DFT results

According to WC, rhombohedral ordered Mg₀.₅Zn₀.₅O (space group R3m) (remark: doubtful: it includes the strain energy of another functional's geometry) has an energy measured from that of the P3m1 ordering with an unlike-pair fraction of 17% of -7.645 meV atom⁻¹. According to RPBE, hexagonal Al1 Ga2 Sb3 (space group P6₃mc) (remark: doubtful: it includes the strain energy of another functional's geometry) has an energy measured from that of the P3m1 ordering with an unlike-pair fraction of 17% of 0.448 meV atom⁻¹. According to HSE06, trigonal ordered InSe₀.₇₅S₀.₂₅ (space group P3m1) (ordering with P3m1 symmetry, 0% of pairs unlike) (remark: doubtful: it includes the strain energy of another functional's geometry) has an energy measured from that of the P3m1 ordering with an unlike-pair fraction of 17% of 0.139 meV atom⁻¹. According to PW91, hexagonal C3 Nb1 W2 (space group P6̄m2) (ordering with P3m1 symmetry, 33% of pairs unlike) (remark: doubtful: the cells may differ in a second way, such as a distortion that only some of them made, so their differences needn't come from the stated change) has an energy measured from that of the P3m1 ordering with an unlike-pair fraction of 17% of -411.6 meV atom⁻¹. According to r2SCAN+rVV10, GaAl2N3 (space group P3m1) (P3m1 order with 33% unlike pairs) (remark: doubtful: it includes the strain energy of another functional's geometry) has an energy measured from that of the P3m1 ordering with an unlike-pair fraction of 17% of 0.742 meV atom⁻¹. According to HSE06, trigonal ordered In₀.₅Al₀.₅P (space group P3m1) (ordering with P3m1 symmetry, 33% of pairs unlike) (remark: doubtful: it includes the strain energy of another functional's geometry) has an energy measured from that of the P3m1 ordering with an unlike-pair fraction of 17% of -1.996 meV atom⁻¹. At the revTPSS level, trigonal Al2 N6 Sc3 Y1 (space group P3m1) (ordering with P3m1 symmetry, 25% of pairs unlike) (remark: doubtful: it includes the strain energy of another functional's geometry) shows an energy measured from that of the P3m1 ordering with an unlike-pair fraction of 17% of 1.483 meV atom⁻¹.